First-principles data

When ScCr₂VO₆ (R3, #146) is calculated with r²SCAN+U, the per-axis rms displacement of Sc atoms from equilibrium at 298 K is 0.062 Å, the per-axis rms displacement of Cr atoms from equilibrium at 298 K is 0.054 Å, the per-axis rms displacement of V atoms from equilibrium at 298 K is 0.057 Å and the per-axis rms displacement of O atoms from equilibrium at 298 K is 0.067 Å.
When Y₂Ni₂O₇ (Fd-3m, #227) is calculated with r²SCAN+U, the per-axis rms displacement of Y atoms from equilibrium at 298 K is 0.070 Å, the per-axis rms displacement of Ni atoms from equilibrium at 298 K is 0.049 Å and the per-axis rms displacement of O atoms from equilibrium at 298 K is 0.067 Å.
When Mg₆HfS₈ (Fm-3m, #225) is calculated with r²SCAN, the per-axis rms displacement of Mg atoms from equilibrium at 298 K is 0.100 Å, the per-axis rms displacement of Hf atoms from equilibrium at 298 K is 0.087 Å and the per-axis rms displacement of S atoms from equilibrium at 298 K is 0.084 Å.
When HfPN3 (C2/c) is calculated with r²SCAN, the per-axis rms displacement of Hf atoms from equilibrium at 298 K is 0.060 Å, the per-axis rms displacement of P atoms from equilibrium at 298 K is 0.051 Å and the per-axis rms displacement of N atoms from equilibrium at 298 K is 0.065 Å.
We ran r²SCAN+rVV10 on LaAs₂ (P2₁/c, #14) and found that its per-axis rms displacement of La atoms from equilibrium at 298 K is 0.080 Å and its per-axis rms displacement of As atoms from equilibrium at 298 K is 0.089 Å.
We ran r²SCAN on Gd₃ScO₆ (Cmc2₁, #36) and found that its per-axis rms displacement of Gd atoms from equilibrium at 298 K is 0.068 Å, its per-axis rms displacement of Sc atoms from equilibrium at 298 K is 0.070 Å and its per-axis rms displacement of O atoms from equilibrium at 298 K is 0.083 Å.
We ran r²SCAN on LaCuOSe (P4/nmm, #129) and found that its per-axis rms displacement of La atoms from equilibrium at 298 K is 0.078 Å, its per-axis rms displacement of Cu atoms from equilibrium at 298 K is 0.156 Å, its per-axis rms displacement of O atoms from equilibrium at 298 K is 0.086 Å and its per-axis rms displacement of Se atoms from equilibrium at 298 K is 0.102 Å.
We ran r²SCAN+rVV10 on CsCd₄P₃ (P4/mmm, #123) and found that its per-axis rms displacement of Cs atoms from equilibrium at 298 K is 0.158 Å, its per-axis rms displacement of Cd atoms from equilibrium at 298 K is 0.128 Å and its per-axis rms displacement of P atoms from equilibrium at 298 K is 0.115 Å.
When Ba₆SeS₅ (C2/m, #12) is calculated with r²SCAN+rVV10, the per-axis rms displacement of Ba atoms from equilibrium at 298 K is 0.101 Å, the per-axis rms displacement of Se atoms from equilibrium at 298 K is 0.104 Å and the per-axis rms displacement of S atoms from equilibrium at 298 K is 0.107 Å.
When ReO₂Cl₃ (Pnnm, #58) is calculated with r²SCAN+rVV10, the per-axis rms displacement of Re atoms from equilibrium at 298 K is 0.133 Å, the per-axis rms displacement of O atoms from equilibrium at 298 K is 0.167 Å and the per-axis rms displacement of Cl atoms from equilibrium at 298 K is 0.158 Å.
We ran r²SCAN+U on CaMg₁₄CoO₁₆ (P4/mmm, #123) and found that its per-axis rms displacement of Ca atoms from equilibrium at 298 K is 0.056 Å, its per-axis rms displacement of Mg atoms from equilibrium at 298 K is 0.066 Å, its per-axis rms displacement of Co atoms from equilibrium at 298 K is 0.061 Å and its per-axis rms displacement of O atoms from equilibrium at 298 K is 0.065 Å.
When ThSe₃ (P2₁/m, #11) is calculated with r²SCAN+rVV10, the per-axis rms displacement of Th atoms from equilibrium at 298 K is 0.093 Å and the per-axis rms displacement of Se atoms from equilibrium at 298 K is 0.116 Å.
We ran r²SCAN+rVV10 on ZrSeS (P2₁/m, #11) and found that its per-axis rms displacement of Zr atoms from equilibrium at 298 K is 0.098 Å, its per-axis rms displacement of Se atoms from equilibrium at 298 K is 0.091 Å and its per-axis rms displacement of S atoms from equilibrium at 298 K is 0.091 Å.
When CsGdS₂ (P6₃/mmc, #194) is calculated with r²SCAN+rVV10, the per-axis rms displacement of Cs atoms from equilibrium at 298 K is 0.122 Å, the per-axis rms displacement of Gd atoms from equilibrium at 298 K is 0.085 Å and the per-axis rms displacement of S atoms from equilibrium at 298 K is 0.093 Å.
We ran r²SCAN+U on CdVO₃ (Pnma, #62) and found that its per-axis rms displacement of Cd atoms from equilibrium at 298 K is 0.093 Å, its per-axis rms displacement of V atoms from equilibrium at 298 K is 0.075 Å and its per-axis rms displacement of O atoms from equilibrium at 298 K is 0.099 Å.
When baddeleyite-type TiO₂ (P2₁/c, #14) is calculated with r²SCAN, the per-axis rms displacement of Ti atoms from equilibrium at 298 K is 0.058 Å and the per-axis rms displacement of O atoms from equilibrium at 298 K is 0.070 Å.